cubic copper [Fm$\bar{3}$m, #225], in hydrostatic tension / RPBE / hydrostatic stress σ$_h$ (tension positive) at 12% average linear strain 17.4 GPa / hydrostatic stress σ$_h$ (tension positive) at 14% average linear strain 17.6 GPa / hydrostatic stress σ$_h$ (tension positive) at 16% average linear strain 17.4 GPa / hydrostatic stress σ$_h$ (tension positive) at 18% average linear strain 17.0 GPa